Simulation summary

We ran DFT-r2SCAN on Ru in P63/mmc (in shear on (0001) along [2-1-10], other stresses relaxed) and found that its effective elastic constant of the slowest sound wave at shear strain γ = 7% is 149.4 GPa. When Ga on As's site next to Ga on As's site in zinc-blende GaAs in F-43m (charge +1, spin 1/2, about Cs symmetry, nucleus: As with 4 Ga at 2.44 to 2.47 Å, 4.18 Å from the atom with the most spin, mean of 2 alike) is calculated with DFT-HSE06 (remark: the ground state is unsure; the isotropic part lacks core polarization; in a test radical the isotropic part was over 25% off the all-electron value), the ⁷⁵As isotropic hfcc is 22.9 MHz and the axial hyperfine interaction parameter b for ⁷⁵As (where A∥ = a + 2b) is 18.9 MHz. When vanadium at an interstitial site in tetragonal rutile SnO2 (in the lowest form on its migration path) is calculated with DFT-PBEsol (remark: the supercell may bias an open shell's anisotropy; not checked against measurements), the lowest principal elastic dipole moment at charge +3 and EF = Ev (positive sign: defect expands the lattice) is 9.6 eV, the intermediate principal component of the defect elastic dipole in charge state +3, Fermi energy at the valence-band maximum, positive for a defect that expands the host is 10.2 eV and the highest principal component of the elastic dipole tensor, P_max (charge state +3, Fermi level at the valence band maximum, positive for expansion of the host) is 19.3 eV. When an O vacancy with 2 added H near the a-HfO2/a-SiO2 interface (model 2) (1.0 Å into the amorphous HfO2 from interface 1) is calculated with TASK (remark: one site in one model; shallow levels aren't counted; the passivant doesn't stay bonded at the defect; a nearby site is lower; a lower state of another sort isn't counted), the stable charge state at the VBM of amorphous HfO2 is 4 e and the equilibrium charge state at EF = EC in a-HfO2 is 0.00 e. We ran r2SCAN+rVV10 on the band of the O-C stretch of CH3 bonded to O (the lower in wavenumber of 2 such; one mode per cell) at the reacting site after the step O-Hf(OMe)3* + H2O → O-Hf(OH)(OMe)2* + MeOH (earlier: Hf(OMe)4 monomer binds at O-H and loses OMe as MeOH) on (101)-oriented alpha-cristobalite SiO2 with 4.9 Q3 Si-OH surface sites per nm² (1.6 nm² cell) (remark: such values missed their lab check in r2SCAN+rVV10; the product may have lower forms) and found that its harmonic frequency is 1107 cm⁻¹. We ran LAK ΔSCF on r2SCAN geometries on a Ti atom (bonded to 6 N at 2.05 to 2.13 Å; 3.1 Å from the defect's centre; 2.1 Å into the electrode from the electrode's outer plane against the amorphous HfO2) at interstitial H (1.0 Å outside the electrode's outer plane against the amorphous HfO2) in a stack of amorphous layers of HfO2 and SiO2 between TiN(001) contacts with 1.7 × 10¹⁴ cm⁻² of additional oxygen (remark: atoms' shifts narrowly missed their lab check; one small model of the interface; the stack has a lower, rebuilt form) and found that its Ti 2p3/2 BE (vs. EF, calibrated to one measured line) is 455.09 eV and its Ti 2p core-electron binding energy (CEBE) minus its mean inside the electrode without the defect is 0.09 eV. We ran r2SCAN+rVV10 on the reaction Si-H* + Zr(NMe2)4 → Si-NMe2* + ZrH(NMe2)3 (ligand's swap with surface hydrogen) on H/Si(100)-(2×1) with one H at each end of every dimer (1.18 nm² cell) (remark: not checked against measurements) and found that its reaction barrier with respect to the adsorbed initial state is 0.65 eV, its energy of the transition state with respect to the infinitely separated reactants is -0.04 eV, its backward activation energy from the adsorbed product complex is 0.58 eV and its overall activation energy (maximum energy increase from any state to any later state, including desorption) is 1.12 eV. We ran optB88-vdW//rev-vdW-DF2 on the reaction 3/2 ScCp2Cl(g) + 11/2 SiH2I2(g) → ScSi(s) + 1/2 ScCl3(g) + 2 SiHI3(g) + 5/2 SiI2(g) + 15/2 C2H2(g) + 9/2 H2(g) (remark: this method missed its lab check, putting depositions too far uphill) and found that its electronic reaction energy ΔEr is 20.99 eV, its reaction Gibbs energy at 200 °C with all gaseous species at partial pressures of 1 bar is 12.81 eV, its reaction Gibbs energy at 300 °C with all gaseous species at partial pressures of 1 bar is 11.30 eV and its reaction Gibbs energy at 400 °C with all gaseous species at partial pressures of 1 bar is 9.77 eV. When an O atom (bonded to 1 Ga and 3 Zn; 3.27 Å from the defect) at interstitial H (charge -1; as a hydroxyl; nearest metals Zn at 2.2 Å, Zn at 2.4 Å, Zn at 2.5 Å, Zn at 2.6 Å and Zn at 2.7 Å) in amorphous Ga-Zn oxide (Ga:Zn = 1:2) is calculated with DFT-r2SCAN (remark: such values missed their lab check; a learned potential made the glass; metals trap two of the electrons, and in HSE06 such forms are almost never as stable as charge +1; includes a lasting rearrangement of the glass), the ¹⁷O quadrupolar coupling constant C_Q is -2.26 MHz and the EFG asymmetry parameter η is 0.66. We ran RPBE on r2SCAN geometries on Ir substituting for Si in TiSi2 in Fddd (remark: not checked against measurements) and found that its heat of solution of iridium (references: bulk Ir and bulk Si) is 0.84 eV. We ran DD-PBE0 on HSE06 geometries on Al substituting for Hf next to Y substituting for Hf in monoclinic HfO2 (charge -1, spin 1/2, about C1 symmetry, nucleus: O with 3 Hf at 2.04 to 2.13 Å, 4.9 Å from the atom with the most spin) (remark: this charge is never the stable one) and found that its isotropic ¹⁷O HFCC is -2.95 MHz, its ¹⁷O dipolar hyperfine coupling T (A∥ = a_iso + 2T) is -2.53 MHz and its Voronoi spin population of the atom is 0.014 electrons. We ran BEEF-vdW + harmonic transition-state theory on rescaled rev-vdW-DF2 geometries and vibrations on outward B diffusion at the Al-terminated (110) facet of γ-TiAl (indices of the four-atom cell, 1.5 B atoms/nm², from its most stable site up to 2.15 Å deep to that on the surface) (remark: not checked against measurements) and found that its log₁₀(k/s⁻¹) at 200 °C is -5.0, its log₁₀(k/s⁻¹) at 300 °C is -1.8 and its log₁₀(k/s⁻¹) at 400 °C is 0.4. When V_O–H complex near the a-HfO2/a-Al2O3 interface (1.9 Å into the amorphous Al2O3 from interface 1) is calculated with HISS (remark: one site in one model; the passivant doesn't stay bonded at the defect; the same calculation in HSE06 missed its lab check), the ε(+3/+1) − E_VBM, a-HfO2 is 3.51 eV. We ran RPBE//rev-vdW-DF2 on the surface reaction of adsorbed AlH3I with adsorbed Cu, giving adsorbed AlH2I and CuH, on the mixed Al/Cu-terminated (001) face of η2-CuAl with axes ordered b < c < a (remark: the saddle is only one stage's, and another may be higher; DFT didn't follow the whole path) and found that its Ea relative to separately adsorbed reactants is 0.71 eV. When gaseous SbMe2(tBu) (name: (tert-butyl)dimethylantimony) is calculated with G0W0@ωB97X-D3(BJ)//ωB97X-D3(BJ), the ionisation energy of occupied level 1, counted from the highest, degenerate levels grouped is 8.2 eV. We ran HISS on an O vacancy near the interface of orthorhombic Hf0.5Zr0.5O2(100) on amorphous Al2O3 (5.8 Å into the orthorhombic Hf0.5Zr0.5O2 from interface 2, at a site bonded to 2 Hf + 1 Zr) (remark: one site in one model; the same calculation in HSE06 missed its lab check) and found that its effective electron correlation energy, U_eff, of the defect in charge state +1 is 0.45 eV. When H_i near the a-HfO2/1L-WS2 interface (0.4 Å into the monolayer WS2 from interface 2, bonded to 1 O at charge +1, bonded to 1 Hf at charge -1) is calculated with r2SCAN+rVV10 (remark: one site in one model; the same calculation in HSE06 missed its lab check), the effective electron correlation energy, U_eff, of the defect in charge state 0 is -2.91 eV. We ran optB88-vdW//rev-vdW-DF2 on SiH3Cl adsorbed on Si-terminated IrSi(011) (axes b < a < c) precovered with 8.9 Cl per nm² (1.57 nm² cell) (remark: the same calculation in rev-vdW-DF2 missed its lab check on clean surfaces) and found that its surface binding energy of the adsorbate, Eb (negative if bound) is -0.34 eV. When Zn on Ta's site at the 1/2⟨111⟩ screw dislocation in Ta in Im-3m (Burgers vector 1/2⟨111⟩, line along ⟨111⟩, one defect per 8.5 Å of line) is calculated with DFT-PBEsol, the Zn nearest-neighbour distance in bulk is 2.84 Å and the Löwdin charge of Zn in the bulk is 1.11 e. We ran optB88-vdW//rev-vdW-DF2 on the reaction SiClI3* → SiI3* + Cl* on Si-terminated hexagonal MoSi2(10-11) (remark: the same calculation in rev-vdW-DF2 missed its lab check; the surface itself rearranges) and found that its activation energy (Ea) relative to the adsorbed reactant state is 0.87 eV and its TS energy vs. gas-phase reactant is 0.02 eV. We ran r2SCAN+rVV10 on (Y, P) co-doped anatase TiO2 (1 Y_Ti + 1 P_Ti in 16 f.u.) (lowest arrangement found, stress-free, space group Pm) (remark: not checked against measurements) and found that its ECoN(Y) is 5.3, its maximum Y displacement from the ideal position is 0.03 Å, its mean distance between phosphorus and its coordinating neighbours is 1.556 Å, its minimum bond length around P is 1.544 Å, its ECoN(P) is 4 and its maximum P displacement from the ideal position is 0.48 Å. We ran DFT-r2SCAN on Sc substituting for Al next to Ti substituting for Al in wurtzite AlN (charge +1, atom: N with 1 Ti at 1.90 Å, 2 Al at 1.90 Å and 1 Sc at 2.08 Å, 1.9 Å from the defect) and found that its ground-state Bader charge of N is -1.98 e and its defect-induced change in the Bader charge on nitrogen is 0.42 e. We ran DFT-HSE06 on F substituting for O in wurtzite BeO (net spin 1 μB at charge -2 and 0 μB at charge -3, in a metastable form at charge -3) (remark: one charge is never the lowest (negative U); such values missed their lab check) and found that its FWHM at 0 K of the luminescence from hole capture by a centre of charge -3 is 0.70 eV. When ferroelectric orthorhombic Hf0.5Zr0.5O2 (space group Pca21) with 1.56% of the anion sites occupied by Se (stress-free, one quasi-random Hf16Zr16O63Se cell, uniform polarization reversal with oxygen crossing the cation planes, through Pbcm) is calculated with HSE06 on r2SCAN+rVV10 geometries, the calculated E_gap (at the transition state) is 4.4 eV. We ran ωB97M-V//ωB97X-D3(BJ) on the gas-phase ion-pair formation e⁻ + SbCl2(OiPr) → SbCl2⁻ + OiPr⁺ (rearranged) + e⁻ (remark: not checked against measurements; a ground state's spin is unsure) and found that its thermodynamic threshold energy at 0 K is 6.84 eV. We ran ωB97X-D3(BJ) on the gas-phase oxidative addition Ru(C2H5)Cp(CO) + HF → RuH(C2H5)CpF(CO) and found that its Δ‡S at 298 K and 1 bar (singlet PES, referenced to separated reactants) is -136.6 J/(mol K) and its zero-point energy correction to the activation enthalpy from separated reactants (singlet pathway) is 1.0 kJ/mol. When the recoil ejection of MoH from the surface of (110) surface of molybdenum, initially bare, with 1.2 hydrogen atoms added per square nanometer (kick along the outward normal to the group MoH as a whole with ligands that it shared with its neighbours, which has 10 Mo-Mo and 2 H-Mo bonds to the surface and whose Mo lies 1.11 Å below the highest atom, 0.84 nm² cell at 0 K, one trajectory after a recoil of 7.852 eV, the departing fragment being the kicked atoms with any ligands that hung on them, less any that have broken away) is calculated with r2SCAN molecular dynamics, the kinetic energy of the leaving fragment in the normal direction, t = 143.29 fs is 0.86 eV, the kinetic energy of the leaving fragment in the normal direction, t = 186.95 fs is 0.49 eV and the kinetic energy of the leaving fragment in the normal direction, t = 236.82 fs is 0.36 eV. When a Zn atom (bonded to 4 O; 3.66 Å from the defect) at interstitial H (charge -1; as H on metal; nearest metals Zn at 1.6 Å, Zn at 1.7 Å, Zn at 2.9 Å, Zn at 3.2 Å and Zn at 3.2 Å) in a-InZnO (In:Zn = 1:5) is calculated with DFT-r2SCAN (remark: not checked against measurements; a learned potential made the glass; usually not the lowest form at this charge; includes a lasting rearrangement of the glass; without the cell's charged background, about 0.2 eV higher per unit of positive charge; with the core hole its sign may differ), the initial-state Zn 1s core-level binding energy shift relative to the Zn average in the defect-free film is -0.05 eV and the initial-state chemical shift of the Zn 1s XPS binding energy from the same atom's defect-free value is -0.19 eV. We ran r2SCAN ΔSCF on r2SCAN+rVV10 geometries on an In atom (in C6H15InN; bonded to 2 C, and to 2 O of the surface) of the adsorbed product of the step O-H* + InMe2(dmp) → O-InMe(dmp)* + CH4 (dmp = 3-dimethylaminopropyl) on hydroxylated (0001) slab of wurtzite ZnO (bridging OH: 5.6 nm⁻²) (coverage 0.92 per nm²) (remark: its lab check passed, but had no case like this; the slab has an unscreened polarization field; the slab's own field lowers the top's lines by roughly 0.2 eV against the substrate's; its calibration, in a metal, may not carry over; the product may have lower forms) and found that its In 3d5/2 binding energy (referenced to the vacuum level of the adsorbate-free surface, calibrated to one measured line) is 447.37 eV. When a single adatom of W on the Cu(111) substrate capped with one pseudomorphic Rh layer is calculated with DFT-PBEsol (remark: not checked against measurements; the added element's arrangement is assumed), the lowest hopping diffusion barrier is 0.292 eV and the exchange diffusion barrier with a surface atom is 0.876 eV. When Zn2SnO4 (P4122) doped to 1.5×10²¹ cm⁻³ with Hf on the Zn sublattice (6.25% of sites) (periodic array of neutral dopants, site beside 6 O, at the undoped r2SCAN lattice, site symmetry 2, no spin-orbit coupling) is calculated with DFT-r2SCAN (remark: the same calculation in HSE06 missed its lab check; another form is close in energy, and other methods may prefer it), the calculated Δ(EC − EV) of the pristine host with the same density n of jellium-compensated electrons is -0.042 eV, the shift of the absorption edge to higher energy in the dopant-free host with the same number of extra electrons in jellium is 1.892 eV, the m*_opt (undoped host + jellium, same electron concentration) is 0.586 m_0 and the unscreened Drude plasma energy with the dopants replaced by jellium at the same free-electron density is 2.70 eV. We ran DFT-HSE06 on a Ga vacancy near the interface of Al2SiO5 on GaN(0001) (4.1 Å into the GaN from interface 2, the N face, (000-1), of GaN against Al2SiO5, at a site bonded to 4 N) (remark: one site in one model; the defect moves or rebonds away from this site; includes a wider rearrangement of the stack; not converged with the cell's size; an unsure charge correction; this method missed its lab check; includes rebonding) and found that its vertical CTL from q = +4 to q = +3 with respect to the GaN VBM is 1.36 eV, its E(q = +3, geometry of q = +4) − E(q = +3, relaxed geometry) is 0.86 eV, its vertical CTL from q = +3 to q = +4 with respect to the GaN VBM is -0.65 eV, its E(q = +4, geometry of q = +3) − E(q = +4, relaxed geometry) is 1.15 eV and its configuration coordinate displacement ΔQ for the +4/+3 transition is 12.4 amu^½ Å.